Calculated properties

Within the learned potential PET-MAD (on structures that it relaxed and DFT didn't), Cu₅K₂P₃ (R3m) (ion: Cu, by: vacancy) is found to have a migration barrier for Cu by vacancies, by a learned potential of 0.16 eV.